Calculated properties

crystal & symmetry & method & remark & result \\
\hline
AlGa3O10Zn4 & No. 42 & MACE-MPA-0 (machine-learned potential) & without LO-TO splitting & highest zone-center phonon frequency 745 cm⁻¹ \\
Mn2RuC6N6 & P-31m & r2SCANh & not the ground state & net magnetic moment 0.67 μB per atom \\
NiSi2Ti & No. 129 & DFT-HSE06 & - & density of states within about 0.2 eV of the Fermi level 0.486 states/eV per atom; shear modulus (Hill average) 87.22 GPa; Young's modulus (Hill average) 218.1 GPa; elastic constant C11 253.5 GPa; elastic constant C12 106.3 GPa; elastic constant C13 95.00 GPa \\
InNbO4 & P2/c & DFT-HSE06 & - & calculated band gap 4.81 eV \\